Task: estimate the r2SCAN+U+rVV10 result for Rb2WBr6 (space group C2/m).
Answer: rms displacement at 298 K (Rb, a) 0.200 Å, rms displacement at 298 K (Rb, b) 0.195 Å, rms displacement at 298 K (Rb, c) 0.196 Å, rms displacement at 298 K (W, a) 0.138 Å, rms displacement at 298 K (W, b) 0.135 Å and rms displacement at 298 K (W, c) 0.137 Å

Q: What does r2SCAN meta-GGA give for LaYO3 (space group P21/m)?
A: The rms displacement at 298 K (O, a) is 0.096 Å, the rms displacement at 298 K (O, b) is 0.088 Å and the rms displacement at 298 K (O, c) is 0.090 Å.

Task: estimate the r2SCAN meta-GGA result for GaBe₂CuS₄ (space group I4̄2m).
Answer: rms displacement at 298 K (S, c) 0.077 Å and rms displacement at 298 K (S, perpendicular to c) 0.077 Å

Q: What does r2SCAN+rVV10 give for Y2Se2S (space group Immm)?
A: The rms displacement at 298 K (S, a) is 0.081 Å, the rms displacement at 298 K (S, b) is 0.146 Å and the rms displacement at 298 K (S, c) is 0.090 Å.

Task: estimate the r2SCAN meta-GGA result for Sr₇HfB₆O₁₈ (space group R3̄).
Answer: rms displacement at 298 K (O, c) 0.102 Å and rms displacement at 298 K (O, perpendicular to c) 0.112 Å

Task: estimate the r2SCAN meta-GGA result for GaPdSc (space group Pnma).
Answer: rms displacement at 298 K (Ga, a) 0.145 Å, rms displacement at 298 K (Ga, b) 0.082 Å and rms displacement at 298 K (Ga, c) 0.082 Å

Q: What does r2SCAN meta-GGA give for CoScGe (space group Pnma)?
A: The rms displacement at 298 K (Ge, a) is 0.069 Å, the rms displacement at 298 K (Ge, b) is 0.063 Å and the rms displacement at 298 K (Ge, c) is 0.074 Å.

Task: estimate the r2SCAN+U result for MnLaSbO₆ (space group P312).
Answer: rms displacement at 298 K (La, c) 0.064 Å, rms displacement at 298 K (La, perpendicular to c) 0.084 Å, rms displacement at 298 K (Mn, c) 0.071 Å, rms displacement at 298 K (Mn, perpendicular to c) 0.059 Å, rms displacement at 298 K (Sb, c) 0.068 Å and rms displacement at 298 K (Sb, perpendicular to c) 0.058 Å

Task: estimate the r2SCAN meta-GGA result for Na2YbGeO4 (space group I-42m).
Answer: rms displacement at 298 K (O, c) 0.102 Å and rms displacement at 298 K (O, perpendicular to c) 0.101 Å

Q: What does r2SCAN meta-GGA give for MgAg₂SiS₄ (space group I4̄)?
A: The rms displacement at 298 K (S, c) is 0.127 Å and the rms displacement at 298 K (S, perpendicular to c) is 0.117 Å.

Task: estimate the r2SCAN meta-GGA result for kesterite SnZnCu₂Se₄ (space group I4̄).
Answer: rms displacement at 298 K (Cu, c) 0.130 Å, rms displacement at 298 K (Cu, perpendicular to c) 0.132 Å, rms displacement at 298 K (Zn, c) 0.116 Å, rms displacement at 298 K (Zn, perpendicular to c) 0.117 Å, rms displacement at 298 K (Sn, c) 0.097 Å and rms displacement at 298 K (Sn, perpendicular to c) 0.099 Å

Q: What does r2SCAN meta-GGA give for HfGa₅La₃O₁₄ (space group P321)?
A: The rms displacement at 298 K (La, c) is 0.078 Å, the rms displacement at 298 K (La, perpendicular to c) is 0.081 Å, the rms displacement at 298 K (Ga, c) is 0.070 Å, the rms displacement at 298 K (Ga, perpendicular to c) is 0.080 Å, the rms displacement at 298 K (Hf, c) is 0.063 Å and the rms displacement at 298 K (Hf, perpendicular to c) is 0.074 Å.

Q: What does r2SCAN+U give for orthorhombic perovskite FeTbO₃?
A: The rms displacement at 298 K (Tb, a) is 0.062 Å, the rms displacement at 298 K (Tb, b) is 0.070 Å, the rms displacement at 298 K (Tb, c) is 0.069 Å, the rms displacement at 298 K (Fe, a) is 0.063 Å, the rms displacement at 298 K (Fe, b) is 0.061 Å and the rms displacement at 298 K (Fe, c) is 0.063 Å.

Task: estimate the r2SCAN+U result for MnZnO₃ (space group R3̄).
Answer: rms displacement at 298 K (Zn, c) 0.083 Å, rms displacement at 298 K (Zn, perpendicular to c) 0.074 Å, rms displacement at 298 K (Mn, c) 0.061 Å, rms displacement at 298 K (Mn, perpendicular to c) 0.055 Å, rms displacement at 298 K (O, c) 0.076 Å and rms displacement at 298 K (O, perpendicular to c) 0.070 Å

Task: estimate the r2SCAN+rVV10 result for RaPH (space group R3m).
Answer: rms displacement at 298 K (Ra, c) 0.119 Å, rms displacement at 298 K (Ra, perpendicular to c) 0.117 Å, rms displacement at 298 K (P, c) 0.124 Å, rms displacement at 298 K (P, perpendicular to c) 0.125 Å, rms displacement at 298 K (H, c) 0.150 Å and rms displacement at 298 K (H, perpendicular to c) 0.226 Å

Task: estimate the r2SCAN+rVV10 result for In(TeO3)Cl (space group P21/c).
Answer: rms displacement at 298 K (Cl, a) 0.101 Å, rms displacement at 298 K (Cl, b) 0.146 Å, rms displacement at 298 K (Cl, c) 0.100 Å, rms displacement at 298 K (O, a) 0.121 Å, rms displacement at 298 K (O, b) 0.091 Å and rms displacement at 298 K (O, c) 0.087 Å

Task: estimate the r2SCAN meta-GGA result for SrBOF₃ (space group P2₁/c).
Answer: rms displacement at 298 K (Sr, a) 0.098 Å, rms displacement at 298 K (Sr, b) 0.107 Å, rms displacement at 298 K (Sr, c) 0.090 Å, rms displacement at 298 K (B, a) 0.097 Å, rms displacement at 298 K (B, b) 0.085 Å and rms displacement at 298 K (B, c) 0.078 Å

Q: What does r2SCAN meta-GGA give for pseudo-hollandite Cr₅RbSe₈?
A: The rms displacement at 298 K (Se, a) is 0.086 Å, the rms displacement at 298 K (Se, b) is 0.082 Å and the rms displacement at 298 K (Se, c) is 0.089 Å.

Q: What does r2SCAN meta-GGA give for AuRbH₄ (space group C2/c)?
A: The rms displacement at 298 K (Rb, a) is 0.195 Å, the rms displacement at 298 K (Rb, b) is 0.185 Å, the rms displacement at 298 K (Rb, c) is 0.198 Å, the rms displacement at 298 K (Au, a) is 0.176 Å, the rms displacement at 298 K (Au, b) is 0.177 Å and the rms displacement at 298 K (Au, c) is 0.201 Å.

Task: estimate the r2SCAN+rVV10 result for La3AgSnSe7 (space group P63).
Answer: rms displacement at 298 K (Ag, c) 0.185 Å, rms displacement at 298 K (Ag, perpendicular to c) 0.104 Å, rms displacement at 298 K (La, c) 0.099 Å, rms displacement at 298 K (La, perpendicular to c) 0.094 Å, rms displacement at 298 K (Sn, c) 0.083 Å and rms displacement at 298 K (Sn, perpendicular to c) 0.106 Å

Task: estimate the r2SCAN meta-GGA result for Ag₂SiS₃ (space group P2₁/c).
Answer: rms displacement at 298 K (S, a) 0.128 Å, rms displacement at 298 K (S, b) 0.129 Å and rms displacement at 298 K (S, c) 0.142 Å

Q: What does r2SCAN+rVV10 give for InCuSe₂ (space group I4̄2m)?
A: The rms displacement at 298 K (Cu, c) is 0.176 Å, the rms displacement at 298 K (Cu, perpendicular to c) is 0.169 Å, the rms displacement at 298 K (In, c) is 0.160 Å, the rms displacement at 298 K (In, perpendicular to c) is 0.130 Å, the rms displacement at 298 K (Se, c) is 0.145 Å and the rms displacement at 298 K (Se, perpendicular to c) is 0.137 Å.

Q: What does r2SCAN meta-GGA give for AgZn2GaSe4 (space group I-42m)?
A: The rms displacement at 298 K (Ag, c) is 0.158 Å, the rms displacement at 298 K (Ag, perpendicular to c) is 0.152 Å, the rms displacement at 298 K (Zn, c) is 0.122 Å, the rms displacement at 298 K (Zn, perpendicular to c) is 0.120 Å, the rms displacement at 298 K (Ga, c) is 0.099 Å and the rms displacement at 298 K (Ga, perpendicular to c) is 0.105 Å.

Task: estimate the r2SCAN meta-GGA result for FePSe (space group P2₁/c).
Answer: rms displacement at 298 K (Se, a) 0.056 Å, rms displacement at 298 K (Se, b) 0.053 Å and rms displacement at 298 K (Se, c) 0.053 Å